{"compound": "Sc3Cu2AgSe6", "space_group": "P-31m", "method": "TASK", "hole mass (harmonic mean over directions) [m_e]": 0.359}
{"compound": "Y2Pt2Sn", "space_group": "P4/mbm", "system": "(100) facet, 3.8 Å thick layer", "method": "r2SCAN+SOC", "work function [eV]": 3.26}